{"formula": "transition state in the aqueous oxidation of the Ge-Si bond of Ge(SiH3)3-SiH3 (a cluster model of SiGe) by H2O2 with HCl", "case": "3 further explicit waters, etchant at 1 mol/L, its parts already together, one-step oxidation; at this point: Ge-O forms, Si-O forms, Ge-Si breaks, O-O breaks and H transfer", "xc": "ωB97M-V/SMD//B3LYP-D4", "WBI(Ge–Si_leaving)": 0.76, "intrinsic atomic orbital (IAO) charge on the Ge center [e]": -0.26, "IAO charge q(Si) of the leaving atom [e]": 0.56, "bond order (Wiberg) of the nascent Ge–O bond": 0.16}